Simulation summary

[PBEsol] trigonal ordered TiS₀.₂₅Se₁.₇₅ (P3m1, trigonal) (remark: doubtful: it includes the strain energy of another functional's geometry): E_form = -1.17 eV per atom
[optB86b-vdW] monoclinic Hf₃Ti₄N₇ (C2/m, monoclinic) (remark: doubtful: it includes the strain energy of another functional's geometry): E_form = -1.96 eV per atom
[MACE-MPA-0+D3(BJ) (machine-learned potential)] monoclinic RbK₅I₆ (C2/m, monoclinic): E_form = -1.78 eV per atom
[r2SCAN] orthorhombic TiNbRu₂ (Pmma, orthorhombic) (remark: doubtful: it includes the strain energy of another functional's geometry): E_form = -0.55 eV per atom
[PBE+D3(BJ)] W2Se3Te (P-3m1), P-3m1 order with 20% unlike pairs: E_form = -0.42 eV per atom
[rVV10] hexagonal AlBNAs (P6̄m2, hexagonal): E_form = -0.23 eV per atom
[PBE] perovskite RbMnF₃ (Pm3̄m, cubic) (remark: doubtful: it includes the strain energy of another functional's geometry): E_form = -2.58 eV per atom
[PBE] hexagonal CaMnCo₁₀ (P6/mmm, hexagonal): E_form = 0.19 eV per atom
[WC] Fe5CoB6 (Amm2) (remark: doubtful: it includes the strain energy of another functional's geometry): E_form = -0.44 eV per atom
[RPBE] K2TaNbO6 (Fm-3m): E_form = -2.40 eV per atom
[PBE] tetragonal CaFe₂Se₄ (I4₁/amd, tetragonal): E_form = -0.48 eV per atom
[PET-OMAD-S (machine-learned potential)] cubic YIn₃N₄ (Pm3̄m, cubic): E_form = -0.33 eV per atom
[PBE] tetragonal Cu₂GePAs (P4mm, tetragonal): E_form = 0.15 eV per atom
[r2SCAN+rVV10] Pt2GePb (Pmn21) (remark: doubtful: it includes the strain energy of another functional's geometry): E_form = -0.34 eV per atom
[PBE] triclinic In₂Ga₂N₃Sb (P1, triclinic): E_form = 0.11 eV per atom
[PBE+D3(BJ)] trigonal SnPtSe₄ (P3̄m1, trigonal) (remark: doubtful: it relaxed to a cell whose proportions differ from the given one's by over 8%): E_form = -0.36 eV per atom